Compound  System  Method  Remark  Result
bare (100) face of TiC  reaction Ru(dmbd)(CO)3 → Ru(dmbd)(CO)2* + CO* (Ru(dmbd)(CO)3 = tricarbonyl(2,3-dimethylbutadiene)ruthenium), 1.21 nm² supercell  r²SCAN+rVV10  -  d_TS(Ru–C) of the bond cleaved in the reaction 2.56 Å; lower bound on the magnitude of the imaginary vibrational frequency at the transition state 50 cm^-1; zero-point energy correction to the transition-state energy relative to the separated reactants 0.01 eV
Si(100)-(2×1), with one NH2 and one H on each dimer, and every NH2 on the same side of the row  tetrakis(ethylmethylamido)hafnium adsorbed, 1.18 nm² cell  r²SCAN+rVV10  crowded by its periodic images  Δμ_z of the cell on adsorption, with z along the outward normal and positive meaning positive end outward -0.17 e Å; ΔE_ZPE of adsorption 0.07 eV; harmonic entropy change of adsorption, ΔS_ads(250 °C, 1 bar) -255 J/(mol K)
amorphous WO3 with 4.1 OH per nm² (a model of tungsten's native oxide), carrying the product of O-H* + Mo(MeCp)(CO)2(NO) → O-Mo(CO)2(NO)* + MeCpH  reaction Mo(CO)2(NO)* + H2 → Mo(CO)(NO)(H2)* + CO, 1.46 nm² surface unit cell, gas-phase pressure of 10 Pa  transition-state theory on optB88-vdW//r²SCAN+rVV10  not checked against measurements; an approximate top, which may be no true saddle; includes a rearrangement of the surface; one patch of a glass that a learned potential made; the precursor's own reaction is doubtful  log10 of the net rate per site in s⁻¹ at 150 °C, for this reaction in the absence of competing ones -10.1; log10 of the net rate per site in s⁻¹ at 250 °C, for this reaction in the absence of competing ones -7.3; log10 of the net rate per site in s⁻¹ at 350 °C, for this reaction in the absence of competing ones -5.4; log10 of the net rate per site in s⁻¹ at 450 °C, for this reaction in the absence of competing ones -4.0
bare Pt(111)  reaction MoO2Cl2 → MoO2Cl* + Cl* at a full inhibitor layer of acetic acid (bound by AcOH → C2H3O2* + ½ H2; 7.2 per nm²), less one molecule per cell,, 1.67 nm² cell  r²SCAN+rVV10  not checked against measurements; includes a rearrangement of the surface; the inhibitors move aside, over an unknown barrier  ΔE_rxn (separated reactants → adsorbed products) -0.85 eV
amorphous Si3N4 surface with 4.3 NH2 nm⁻² and 4.3 NH nm⁻²  tetrakis(dimethylamido)hafnium adsorbed on a full inhibitor layer of benzoic acid (bound by PhCOOH + NH2* → C7H5O2* + NH3; 4.3 per nm²), 1.16 nm² surface unit cell, gas-phase pressure of 10 Pa  transition-state theory on rev-vdW-DF2//r²SCAN+rVV10  not checked against measurements; one patch of a glass that a learned potential made; the slab has a lower form; with estimated vibrations  log10 of the equilibrium fractional coverage by the intact molecule at 250 °C, ignoring reactions -9.7
bare Cu(111)  tetrakis(dimethylamido)hafnium adsorbed on a full inhibitor layer of 1,3-diisopropylimidazol-2-ylidene (bound by IiPr → IiPr*; 1.3 per nm²), less one molecule per cell,, 1.48 nm² cell  rev-vdW-DF2//r²SCAN+rVV10  not checked against measurements  molecular ΔE_ads (negative for binding) -1.04 eV
Si0.5Ge0.5(100)-(2×1) slab with one H adsorbed on each atom of the surface dimers  reaction Ge-H* + MoCl5 → Ge-Cl* + MoHCl4, 1.22 nm² supercell  r²SCAN+rVV10  one random arrangement of the alloy  Ge–Cl separation at the saddle point for the bond that forms 2.70 Å; Mo–H separation at the saddle point for the bond that forms 1.81 Å; d_TS(Ge–H) of the bond cleaved in the reaction 1.70 Å; lower bound on the magnitude of the imaginary vibrational frequency at the transition state 45 cm^-1
a-HfO2 (6.7 OH/nm²)  Hf(NO3)4 adsorbed on a full inhibitor layer of (dimethylamino)trimethylsilane (bound by SiMe3(NMe2) + H* → SiC3H9* + C2H7N; 2.5 per nm²), 1.19 nm² supercell  rev-vdW-DF2//r²SCAN+rVV10  not checked against measurements; it binds more strongly between the inhibitors; one patch of a glass that a learned potential made  molecular ΔE_ads (negative for binding) -0.56 eV
clean Ru(0001)  reaction Ru(tmm)(CO)3 → C7H5O3Ru* + H* (by C-H scission; Ru(tmm)(CO)3 = tricarbonyl(trimethylenemethane)ruthenium) at a full inhibitor layer of imidazole (bound by imidazole → C3H3N2* + ½ H2; 4.4 per nm²), less one molecule per cell,, 1.57 nm² surface unit cell, gas-phase pressure of 10 Pa  transition-state theory on optB88-vdW//r²SCAN+rVV10  not checked against measurements; the top may be a constrained point on the way into the layer; with estimated vibrations  Arrhenius activation energy of the reaction from the adsorbed state at 250 °C 0.75 eV; base-10 logarithm of the unimolecular rate constant from the adsorbed state in s⁻¹ at 250 °C 5.3; log10(k_rev/s⁻¹) at 250 °C 5.7; log10 of the reaction probability at 250 °C -4.9
a-SiO2 (4.1 OH/nm²)  reaction O-H* + Y(MeCp)3 → O-Y(MeCp)2* + MeCpH (Y(MeCp)3 = tris(methylcyclopentadienyl)yttrium) at a full inhibitor layer of (dimethylamino)trimethylsilane (bound by SiMe3(NMe2) + H* → SiC3H9* + C2H7N; 2.8 per nm²), 1.45 nm² surface unit cell, gas-phase pressure of 10 Pa  transition-state theory on HSE06-D3(BJ)//r²SCAN+rVV10  not checked against measurements; a spectator ligand has slipped on or left its metal; one patch of a glass that a learned potential made; the slab has a lower form; with estimated vibrations  Arrhenius activation energy of the reaction from the adsorbed state at 250 °C 3.33 eV; base-10 logarithm of the unimolecular rate constant from the adsorbed state in s⁻¹ at 250 °C -20.4; log10 of the reaction probability at 250 °C -31.9
hydroxylated rutile SnO2(110), with 4.7 terminal OH and 4.7 bridging OH per nm²  bis(ethylcyclopentadienyl)ruthenium adsorbed on a full inhibitor layer of (dimethylamino)trimethylsilane (bound by SiMe3(NMe2) + H* → SiC3H9* + C2H7N; 2.3 per nm²), 1.29 nm² cell, gas at 10 Pa  transition-state theory on optB88-vdW//r²SCAN+rVV10  not checked against measurements; sensitive to the slab's thickness; with estimated vibrations  log10 of the equilibrium fractional coverage by the intact molecule at 250 °C, ignoring reactions -8.6
(110) face of tungsten with a half monolayer of atomic oxygen adsorbed in threefold hollow positions (2×1 periodicity)  reaction Hf(NMe2)4 → Hf(NMe2)3* + NMe2* (Hf(NMe2)4 = tetrakis(dimethylamido)hafnium) at a full inhibitor layer of aniline (bound by aniline → C6H6N* + ½ H2; 3.5 per nm²), 1.70 nm² supercell  r²SCAN+rVV10  not checked against measurements; the inhibitors move aside, over an unknown barrier  ΔE_rxn (separated reactants → adsorbed products) 0.45 eV